antipolar orthorhombic (Pbca) HfO2 with In on 6.25% of the cation sites and compensating vacancies on 1.56% of the O sites, clamped to the polar phase's (111) plane at 0% biaxial strain, in its own lowest orientation, one quasi-random Hf30In2O63 cell by HSE06 on r²SCAN+rVV10 geometries (remark: not checked against measurements) -> highest occupied energy level vs. that of the ferroelectric Pca2_1 film, aligned on the anions -0.11 eV, lowest unoccupied level relative to that of the polar Pca21 film, aligned at the anions 0.11 eV
Ti(C₆H₆)₂ on Si-terminated C54 TiSi₂(111) with preadsorbed CH₃ (7.7 nm⁻²), 1.82 nm² surface supercell by rev-vdW-DF2 (remark: this method missed its lab check on clean surfaces; the surface itself rearranges) -> energy of adsorption (negative = exothermic) -0.53 eV
amorphous In-Zn oxide (In:Zn = 1:2), Zn atom (with a share of the trapped electrons; neighbours O at 1.99, 2.03 and 2.13 Å; nearest metal Zn at 2.67 Å; 1.44 Å from the defect) at an O vacancy (charge 0; the missing O was bonded to 4 Zn; nearest metals Zn at 1.4 Å, Zn at 1.6 Å, Zn at 1.7 Å, Zn at 2.3 Å and Zn at 3.1 Å) by LAK ΔSCF on r²SCAN geometries (remark: not checked against measurements; a learned potential made the glass) -> Zn 2p chemical shift in binding energy, referenced to the average of all Zn sites in the defect-free film 0.06 eV
reaction Pt(CH3)(Cp)* → Pt(Cp)* + CH3* on Pt(111) by harmonic transition-state theory on RPBE//rev-vdW-DF2 (remark: an adsorbate's ring lies on the surface, and has nearly left its metal) -> log₁₀ of the forward rate constant kf (s⁻¹) at 200 °C 4.8, log₁₀ of the forward rate constant kf (s⁻¹) at 300 °C 6.2, log₁₀ of the forward rate constant kf (s⁻¹) at 400 °C 7.2
In-Ga-Zn oxide (amorphous, 3:2:1 metal atomic ratio), In atom (bonded to 6 O; 3.99 Å from the defect) at an O vacancy holding one H (charge -1; as H on metal; the missing O was bonded to 2 In, 1 Ga and 1 Zn; nearest metals Zn at 1.8 Å, Ga at 2.0 Å, In at 2.2 Å, In at 2.6 Å and In at 3.3 Å) by HSE06 on r²SCAN geometries (remark: such values missed their lab check, which had only other elements; a learned potential made the glass; it may ionize in a larger cell; metals trap two of the electrons, and in HSE06 such forms are almost never as stable as charge +1; includes a lasting rearrangement of the glass) -> ¹¹⁵In NQCC (C_Q) 134 MHz
cleavage of SiH₂I₂* into SiHI₂* + H* on a NbSi₂(10-12) slab terminated by Si and pre-covered by 7.8 CH₃ per nm², 1.53 nm² surface supercell by RPBE//rev-vdW-DF2 (remark: the surface itself rearranges; the layer rearranges into a higher form than its reference, and a lower one may exist; an adsorbate has partly split; may include a further rebuilding of the surface) -> ETS − E(separately adsorbed products) 1.54 eV
trivalent Ge center back-bonded to two Ge atoms and one O atom near the Ge(001)/GeO₂ interface, 0.9 Å into the Ge from interface 1, total charge 0, reaction: Ge• + H2 → Ge-H + H by LC-ωPBE (remark: one path at one site in one model; not checked against measurements) -> reaction energy at infinite separation of reactants and products 1.35 eV
α-phase Al₂O₃(0001), bare before modification, O replaced by 2 F, 7.3 per nm², recoil ejection of AlF from the surface, single trajectory, 8.51 eV kick to the whole AlF group along the outward normal (1 Al-O and 2 Al-F surface bonds, Al 0.88 Å below the topmost atom), 1.37 nm² surface cell at 0 K by r²SCAN molecular dynamics -> ΔE_pot(t = 8.84 fs) 1.48 eV, ΔE_pot(t = 19.64 fs) 3.30 eV, ΔE_pot(t = 33.35 fs) 4.52 eV, ΔE_pot(t = 54.24 fs) 5.18 eV, ΔE_pot(t = 77.17 fs) 5.82 eV, ΔE_pot(t = 112.55 fs) 6.04 eV
hydroxylated h-La₂O₃(0001) with 10.0 OH/nm², reaction O-H* + Si2Cl6 → O-Si(SiCl3)Cl2* + HCl (first ligand exchange; SiCl3 = trichlorosilyl), surface cell area 1.20 nm² by r²SCAN+rVV10 (remark: this method missed its lab check on barriers; a higher saddle may lie on the way; a lower path may exist; the path ends above the lowest product, and the step's own rise may be far lower; the products lie above the transition state; the saddle covers only part of the step; the saddle may be that of another motion) -> overall energy barrier including desorption (largest rise from any state to a later one) 1.81 eV
4H-SiC (space group P63mc), As on Si's site next to Mg on Si's site, 4H polytype, charge -1, C1 symmetry, local vibrational mode: the highest of 5, mostly of atoms other than the defect's Mg by RPBE at r²SCAN's lattice (remark: the structure may be metastable in r2SCAN; may lie within the host's longitudinal optical band) -> mode frequency (harmonic) 960 1/cm
hexagonal GeO₂, N_O-Y_Ge pair, charge +1, spin 1/2, about C1 symmetry, nucleus: O with 2 Ge at 1.79 to 1.81 Å and 1 Y at 2.81 Å, 2.85 Å from the atom with the most spin by PBEsol on HSE06 geometries (remark: a lower, rearranged state exists) -> ¹⁷O isotropic hyperfine coupling constant 3.78 MHz, anisotropic ¹⁷O hyperfine coupling constant b (A∥ = a + 2b) -0.71 MHz, ¹⁷O nuclear quadrupole coupling e²Qq/h -8.95 MHz, spin density integrated over the atom's Voronoi cell 0.003 electrons
In-Ga-Zn oxide (amorphous, 5:1:3 metal atomic ratio), Zn atom (bonded to 4 O; 3.71 Å from the defect) at an O vacancy with one H 2.4 Å away (charge -1; as H on metal; the missing O was bonded to 2 In, 1 Ga and 1 Zn; the metals nearest to the vacant site are In at 1.5 Å, In at 1.8 Å, Zn at 2.6 Å, Ga at 2.9 Å and Zn at 3.7 Å) by HSE06 on r²SCAN geometries (remark: such values missed their lab check; a learned potential made the glass; it may ionize in a larger cell; metals trap two of the electrons, and in HSE06 such forms are almost never as stable as charge +1) -> electric quadrupole interaction constant C_Q(⁶⁷Zn) -13.1 MHz
baddeleyite (ZrO₂), Ga_Zr-Ta_Zr pair, charge +1, spin 1/2, about C1 symmetry, nucleus: O with 3 Zr at 2.04 to 2.19 Å, 2.74 Å from the atom with the most spin by HSE06 (remark: a lower, rearranged state exists) -> ¹⁷O isotropic hyperfine coupling constant -9.90 MHz, anisotropic ¹⁷O hyperfine coupling constant b (A∥ = a + 2b) -8.37 MHz, spin density integrated over the atom's Voronoi cell 0.047 electrons, Ns↑ − Ns↓ in the atom's PAW sphere 0.002 electrons, integrated p spin density inside the atomic PAW sphere 0.043 electrons
otherwise hydrogen-covered germanium (001)-(2×1) surface, reaction Sb(CH3)3(g) → Sb(CH3)2* + CH3* (dissociative adsorption) at the two atoms of one dimer (bare Ge and bare Ge), surface cell area 2.56 nm² by r²SCAN+rVV10 (remark: this method missed its lab check on barriers; one fragment hasn't reached its own site; other bonds change too) -> activation energy of the reverse reaction 2.13 eV
wurtzite AlN, Zn_Al-Zr_Al pair, charge +1, spin 1/2, about Cs symmetry, nucleus: Al with 4 N at 1.87 to 1.90 Å, 1.9 Å from the atom with the most spin, mean of 2 alike by PBEsol on HSE06 geometries (remark: the isotropic part lacks core polarization) -> a_iso(²⁷Al) -15.4 MHz, ²⁷Al anisotropic hyperfine constant b (A∥ = a + 2b) 0.54 MHz
amorphous InGaZnO4 of low density (4.75 g/cm³), In atom (neighbours O at 2.07, 2.11, 2.11, 2.18 and 2.27 Å; nearest metal Zn at 3.28 Å; 3.51 Å from the defect) at an O vacancy holding one H (charge 0; as H on metal; the missing O was bonded to 1 In and 3 Zn; nearest metals Zn at 1.8 Å, Zn at 1.9 Å, In at 2.1 Å, Zn at 2.3 Å and Zn at 3.4 Å) by HSE06 on r²SCAN geometries (remark: not checked against measurements; a learned potential made the glass; this method's Ga and In couplings were 30 to 70% too small in two measured radicals; the isotropic part lacks core polarization; this form is never the stable one in HSE06) -> isotropic hyperfine parameter a for In-115 34.6 MHz, principal hyperfine parameter Aii of ¹¹⁵In (smallest in magnitude) 34.1 MHz, ¹¹⁵In HFCC (intermediate-magnitude principal component) 34.4 MHz, ¹¹⁵In hyperfine coupling tensor principal component (largest in magnitude) 35.4 MHz
the reaction AlH(CH3)2* → Al(CH3)2* + H* on Al/Ir-terminated IrAl(110) precovered with 9.8 F per nm², 1.02 nm² cell by harmonic transition-state theory on optB88-vdW//rev-vdW-DF2 (remark: the same calculation in rev-vdW-DF2 missed its lab check on clean surfaces' barriers; the layer has a lower arrangement that the search missed; the saddle has no imaginary mode on a rigid slab; the surface itself rearranges; the layer rearranges into a higher form than its reference, and a lower one may exist; the search may have missed a lower arrangement of the layer; may include a further rebuilding of the surface) -> log10 γ (reaction probability per gas-phase collision with the surface, no blocking by the layer, 300 °C) 0.0
Ti-Al compound TiAl (space group No. 123), L1₀, uniaxial compressive stress along [001], all other stress components zero by PBEsol -> compressive Cauchy stress at a compressive strain of 0.8% 0.89 GPa, compressive Cauchy stress at a compressive strain of 2% 2.10 GPa, compressive Cauchy stress at a compressive strain of 4% 3.76 GPa, compressive Cauchy stress at a compressive strain of 6% 5.45 GPa, compressive Cauchy stress at a compressive strain of 8% 7.11 GPa, compressive Cauchy stress at a compressive strain of 10% 8.60 GPa
unsupported (101) nanosheet comprising 6 cationic layers of t-ZrO₂ (P42/nmc), indexed on a 3.6 × 3.6 × 5.2 Å cell, with 2 H2O taken up on each face, doped with 2 Gd for Zr and 1 O vacancy per 45 Å² cell, dopants in the second cation layer by PBEsol on r²SCAN+rVV10 geometries (remark: not checked against measurements; includes a lasting rearrangement of the host; sensitive to the arrangement of H) -> Δ(E_vac,near − E_vac,far) on doping (faces near to and far from the dopants) -0.65 eV
am-HfO₂ with a surface F concentration of 6.7 at./nm², surface Hf atom (bonded to 3 O and 3 F, and to As of the adsorbate; 2.7 Å below the adsorbate-free surface's top heavy atom) beside intact adsorbed AsH3, surface coverage 0.84 nm⁻² by HSE06 ΔSCF on r²SCAN+rVV10 geometries (remark: its lab check passed, but had no case like this; one small patch, and a learned potential made the glass; the surface is metastable, as it has a lower form; its calibration, in a metal, may not carry over; a bond of the surface opens; less sure for a transition metal in a compound) -> EB(Hf 4f7/2) (adsorbate-free surface E_vac = 0, calibrated to one experimental line) 22.52 eV
suspended 6-cation-layer-thick TiO₂ membrane cut parallel to the (101) plane of anatase (I41/amd), 2×1, bare, 1 La for Ti and 1 interstitial H per cell (39 Å²), dopants in the cation layer just beneath the outermost one by one-shot HSE06 on r²SCAN+rVV10 orbitals and geometries (remark: not checked against measurements) -> solution energy (taking up hexagonal La2O3 and H2O and giving off rutile TiO2) 1.453 eV per La
single Co atom adsorbed on the Rh(111) surface at 1/4 ML C coverage by PBEsol (remark: the added element's arrangement is assumed) -> nearest-neighbor C distance at the lowest-energy site 1.78 Å, height above the topmost atom of the clean surface at the most stable adsorption site 0.92 Å, atoms-in-molecules (AIM) charge at the lowest-energy site 0.55 e, magnitude of the adatom's Hirshfeld magnetic moment (spin only) at the lowest-energy site 0.82 Bohr magnetons
amorphous In-Ga mixed oxide with a molar In-to-Ga ratio of 3:1, O atom (bonded to 4 In; 3.61 Å from the defect) at interstitial H (charge +1; as a hydroxyl; nearest metals Ga at 2.5 Å, In at 2.5 Å, In at 2.6 Å, In at 2.6 Å and In at 3.1 Å) by r2SCAN (remark: not checked against measurements; a learned potential made the glass; without the cell's charged background, about 0.2 eV higher per unit of positive charge; with the core hole its sign may differ) -> initial-state O 1s core-level shift (CLS) from the mean O binding energy in the defect-free film 0.29 eV, change in the atom's initial-state O 1s binding energy on introducing the defect 0.03 eV
SiHI2 adsorbed on Co/Si-terminated CoSi(100) precovered with 5.1 I per nm², 1.17 nm² cell by r²SCAN+rVV10//rev-vdW-DF2 (remark: the same calculation in rev-vdW-DF2 missed its lab check on clean surfaces; the layer rearranges into a higher form than its reference, and a lower one may exist; the search may have missed a lower arrangement of the layer; the slab's lower magnetic state isn't used) -> formation energy w.r.t. HI(g) + SiH₄(g) + H₂(g) -1.42 eV, shift in adsorption energy vs. the clean surface (positive if weaker) 2.71 eV
amorphous In-Zn mixed oxide with a molar In-to-Zn ratio of 5:1, In atom (bonded to 6 O at 2.14 to 2.28 Å), melt-quench model no. 5, without defects by r²SCAN with semicore states (remark: such values missed their lab check, which had only other elements; a learned potential made the glass) -> ¹¹⁵In NQCC (C_Q) 140 MHz
adlayer of acac on the Al/Ru-terminated RuAl(110) surface, 1.77 nm² cell, acac: acetylacetonate by optB88-vdW//rev-vdW-DF2 (remark: not checked against measurements; a forced packing, past saturation) -> average formation energy per adsorbate at a coverage of 3.9 nm⁻², relative to gas-phase CH₄, H₂O and H₂ 4.33 eV
H grain-boundary diffusion in fcc Ir along the Σ5 (210)[001] symmetric tilt boundary by r2SCAN (remark: this method missed its lab check) -> H_i migration barrier, [001] direction 0.49 eV, H_i migration barrier, [1-20] direction 0.50 eV
V-on-Si substitutional center near the interface of SiO₂ with the polar basal planes of 4H-SiC, SiO₂ on carbon-face (000-1) 4H-SiC, site in the SiC 1.3 Å away from interface 2, with 4 nearest-neighbour C by HSE06 (remark: one site in one model) -> effective electron correlation energy, U_eff, of the defect in charge state 0 1.24 eV
zinc blende GaP (space group No. 216), Cu_Ga, 0 charge state, spin-1, near-C_3v symmetry by PBEsol on HSE06 geometries (remark: sensitive to the k-mesh) -> net spin magnetization summed over all Cu sites 0.30 electrons, net spin magnetization summed over all Ga sites 0.25 electrons, net spin magnetization summed over all P sites 1.45 electrons
anatase TiO₂, Co_Ti, charge +1, spin 1, about Cs symmetry, nucleus: O with 1 Co at 1.85 Å and 2 Ti at 1.97 Å, 1.85 Å from the atom with the most spin by HSE06 (remark: a lower, rearranged state exists) -> ¹⁷O isotropic hyperfine coupling constant -0.16 MHz, anisotropic ¹⁷O hyperfine coupling constant b (A∥ = a + 2b) -3.90 MHz, ¹⁷O nuclear quadrupole coupling e²Qq/h -6.13 MHz, η 0.39, spin density integrated over the atom's Voronoi cell 0.008 electrons, integrated p spin density inside the atomic PAW sphere 0.004 electrons
Al/Au(111) (single adatom, 3% biaxial compression) by r²SCAN+rVV10 -> shortest distance to an Au atom at the transition state of the lowest-barrier hop 2.44 Å, height h at the TS of the most favorable hop, above the top atom of the clean surface 1.81 Å, Bader charge at the transition state of the lowest-barrier hop 1.23 e, Hirshfeld spin moment (absolute value) of the diffusing adatom at the top of the lowest hopping barrier 0.00 Bohr magnetons
β-ZrF₄(100) slab with one ZrF₄ unit added, reaction Zr* + 4 F* + 2 SiBr4(g) → ZrF2Br2(g) + 2 SiFBr3(g) at the added Zr atom (originally bonded to 6 F), surface unit cell of 1.54 nm² by r²SCAN+rVV10 (remark: this method missed its lab check on which materials etch) -> net reaction energy per atom removed 1.30 eV